crystal  space group  case  method  remark  result
AlMoN<sub>2</sub>  P-3m1, #164  6 GPa  DFT-r2SCAN  -  density of electronic states g(E) within roughly 0.2 eV on either side of the Fermi level 0.263 states/eV per atom; average band velocity magnitude at E<sub>F</sub> 6.868 10⁵ m/s
D022 TiAl<sub>3</sub>  -  [110] axis strained uniaxially by -1.6%  WC  -  density of electronic states g(E) within roughly 0.2 eV on either side of the Fermi level 0.425 states/eV per atom; average band velocity magnitude at E<sub>F</sub> 4.710 10⁵ m/s
CuAu-type LiBi  -  -  DFT-PBEsol  -  density of electronic states g(E) within roughly 0.2 eV on either side of the Fermi level 0.319 states/eV per atom; average band velocity magnitude at E<sub>F</sub> 13.69 10⁵ m/s
TaCu  C2/m, #12  +2% equibiaxial strain in (010), other strain components zero  optB88-vdW  -  density of electronic states g(E) within roughly 0.2 eV on either side of the Fermi level 0.705 states/eV per atom; ΔE vs. the undeformed cell 14.39 meV per atom; avg. in-plane stress (+ = tension) 7.108 GPa
α-Zr  -  -  DFT-PBEsol  -  density of electronic states g(E) within roughly 0.2 eV on either side of the Fermi level 1.022 states/eV per atom
YRe<sub>2</sub>SiC  Cmcm, #63  4 GPa  optB86b-vdW  -  density of electronic states g(E) within roughly 0.2 eV on either side of the Fermi level 0.437 states/eV per atom
Pd2InSb  Pmma  -1% biaxial strain in the (010) plane  DFT-PBE  -  density of electronic states g(E) within roughly 0.2 eV on either side of the Fermi level 0.430 states/eV per atom; ΔE vs. the undeformed cell 1.593 meV per atom; avg. in-plane stress (+ = tension) -1.213 GPa
NiTeSe  P3m1, #156  -  DFT-PBEsol  -  density of electronic states g(E) within roughly 0.2 eV on either side of the Fermi level 0.482 states/eV per atom; average band velocity magnitude at E<sub>F</sub> 5.646 10⁵ m/s
TiTaSiGe  Pmm2, #25  (010) in-plane biaxial strain of -0.8%  DFT-PBE  -  density of electronic states g(E) within roughly 0.2 eV on either side of the Fermi level 0.473 states/eV per atom
NaLaTa<sub>2</sub>O<sub>6</sub>  P4/mmm, #123  (110) in-plane biaxial strain of +2%  DFT-PBE  -  density of electronic states g(E) within roughly 0.2 eV on either side of the Fermi level 0.289 states/eV per atom
CuInO2  R3m  -0.75% uniaxial strain along [11-20]  DFT-PBEsol  -  density of electronic states g(E) within roughly 0.2 eV on either side of the Fermi level 0.384 states/eV per atom; average band velocity magnitude at E<sub>F</sub> 1.760 10⁵ m/s
RbW2O6  Fm-3m  -  DFT-PBE  -  density of electronic states g(E) within roughly 0.2 eV on either side of the Fermi level 0.148 states/eV per atom
KCu<sub>4</sub>As<sub>2</sub>  R-3m, #166  (0001) in-plane biaxial strain of +1.5%  DFT-PBEsol  -  density of electronic states g(E) within roughly 0.2 eV on either side of the Fermi level 0.306 states/eV per atom
cubic perovskite PbVO<sub>3</sub>  -  -  DFT-PBEsol  -  density of electronic states g(E) within roughly 0.2 eV on either side of the Fermi level 0.355 states/eV per atom; spin polarisation near the Fermi level 16.42 %
TlGaBi2  P4/mmm  -  LAK  -  density of electronic states g(E) within roughly 0.2 eV on either side of the Fermi level 0.479 states/eV per atom
ZrNbN2  P4/mmm  -3% biaxial strain in the (001) plane  DFT-PBE  -  density of electronic states g(E) within roughly 0.2 eV on either side of the Fermi level 0.381 states/eV per atom; average band velocity magnitude at E<sub>F</sub> 9.192 10⁵ m/s
AuGaSe2  P3m1  at 2 GPa  DFT (LDA)  -  density of electronic states g(E) within roughly 0.2 eV on either side of the Fermi level 0.299 states/eV per atom
theta-Al<sub>2</sub>Cu  I4/mcm, #140  (001) in-plane biaxial strain of +1%  optB86b-vdW  doubtful: the k-mesh, or the interpolation on it, may be too coarse  density of electronic states g(E) within roughly 0.2 eV on either side of the Fermi level 0.331 states/eV per atom
BiPb<sub>2</sub>NbO<sub>6</sub>  P4/mmm, #123  -  DFT-PBE  -  density of electronic states g(E) within roughly 0.2 eV on either side of the Fermi level 0.193 states/eV per atom
B2 TiRu  Pm-3m  -  DFT-PBE  -  density of electronic states g(E) within roughly 0.2 eV on either side of the Fermi level 0.255 states/eV per atom; average band velocity magnitude at E<sub>F</sub> 7.320 10⁵ m/s
NiAgSi<sub>4</sub>  P4/mmm, #123  (001) in-plane biaxial strain of -1%  DFT-PBE  -  density of electronic states g(E) within roughly 0.2 eV on either side of the Fermi level 0.373 states/eV per atom
CuO  P42/mmc  +2% biaxial strain in the (001) plane  DFT (LDA)  -  density of electronic states g(E) within roughly 0.2 eV on either side of the Fermi level 0.525 states/eV per atom; average band velocity magnitude at E<sub>F</sub> 3.150 10⁵ m/s; ΔE vs. the undeformed cell 5.451 meV per atom; avg. in-plane stress (+ = tension) 4.122 GPa
VMoS<sub>4</sub>  -  sheet, at the lattice parameters of NbMoS<sub>4</sub>  DFT (LDA)  -  density of electronic states g(E) within roughly 0.2 eV on either side of the Fermi level 0.462 states/eV per atom
PbSnO<sub>2</sub>Te  I4mm, #107  -  DFT-PBEsol  -  density of electronic states g(E) within roughly 0.2 eV on either side of the Fermi level 0.303 states/eV per atom